crystal; symmetry; method; remark; heat of formation [eV/atom]
SrPdAu4; P-6m2; rSCAN; doubtful: it includes the strain energy of another functional's geometry; -0.51